formula, space group, functional, remark, energy of mixing from TaMnIrAl and TaMnIrTl in the F-43m structure [meV/atom]
orthorhombic Tl₂AlIr₃Mn₃Ta₃, "Imm2, no. 44", TM, doubtful: it includes the strain energy of another functional's geometry, 1.383